First-principles data

Q: What does ωB97M-V/C-PCM//B3LYP-D4 give for H3O⁺-mediated hydrolysis of the Si–O bond of the SiO_xN_y model cluster Si(NH2)(OH)2-OSiH3 in water (1 M etchant, 3 more waters treated explicitly, associative channel) (remark: this method missed its lab check)?
A: The TS3 free energy referenced to the free reactants (H transfer, 25 °C) is 7.8 kJ mol⁻¹.

Task: estimate the DFT-r2SCAN result for an In atom (bonded to 6 O; 3.40 Å from the defect) at interstitial H (charge -1; as a hydroxyl; nearest metals Ga at 2.5 Å, Zn at 2.7 Å, Ga at 2.8 Å, Zn at 2.9 Å and In at 2.9 Å) in a-In–Ga–Zn–O with cation ratio In:Ga:Zn = 1:3:6 (remark: not checked against measurements; a learned potential made the glass; metals trap two of the electrons, and in HSE06 such forms are almost never as stable as charge +1; includes a lasting rearrangement of the glass; without the cell's charged background, about 0.2 eV higher per unit of positive charge; with the core hole its sign may differ).
Answer: initial-state ΔBE(In 1s) vs. the In mean in the defect-free film -0.51 eV and ΔE_B(In 1s, initial state) with respect to the same site in the defect-free cell -0.23 eV